Computed values

Ga3B2Sb5 in R3m by vdW-DF2 => calculated band gap 0.0 eV
Zn2SSe in R3m, +2.25% uniaxial strain parallel to [1-100] by GLLB-SC => calculated band gap 2.3 eV
delafossite CuAlO2 in R-3m, +1.6% biaxial strain in (0001), no Poisson relaxation by r2SCAN => calculated band gap 2.2 eV
InScN2 in P3m1 by WC => calculated band gap 1.4 eV